DFT results

* Ga2PAs (space group #35), uniaxial strain ∥ [100]: -3%, transverse dimensions constant: PBEsol directional harmonic mean hole mass ⟨1/mh*⟩⁻¹ 0.160 m₀, strain-induced change in total energy 9.858 meV atom⁻¹, uniaxial tensile stress (negative in compression) -4.860 GPa
* Pb3Ti2SiO9 (space group P4/mmm), at 7.5 GPa: PBEsol directional harmonic mean hole mass ⟨1/mh*⟩⁻¹ 0.383 m₀
* WMoNa4O8 (space group #216), uniaxial strain ∥ [110]: +2.4%, transverse dimensions constant: optB88-vdW directional harmonic mean hole mass ⟨1/mh*⟩⁻¹ 3.739 m₀
* HfP2S6 (space group #43), +1% (001) biaxial strain, out-of-plane dimension fixed: r2SCAN directional harmonic mean hole mass ⟨1/mh*⟩⁻¹ 1.663 m₀, strain-induced change in total energy 0.255 meV atom⁻¹, average in-plane normal stress (+ tensile, − compressive) 0.243 GPa